Computed values

AgSrBa2 (R3m, #160), (11-20) facet, 6.8 Å film
functional: r2SCAN+D3(BJ)-ATM
surface formation energy: 0.45 J/m2

Rh3BSn (I4/mcm, #140), (100) facet, 11.4 Å film
functional: DFT-HSE06
remark: doubtful: it includes the strain energy of another functional's geometry
surface formation energy: 1.67 J/m2

Sc2ZrAl6 (P6/mmm), (10-10) surface, 19.9 Å film
functional: optB86b-vdW
remark: doubtful: it includes the strain energy of another functional's geometry
surface formation energy: 1.43 J/m2

RhTa2Zr2 (I4/mmm, #139), (110) facet, 7.0 Å film
functional: DFT-HSE06
remark: doubtful: it includes the strain energy of another functional's geometry
surface formation energy: 2.16 J/m2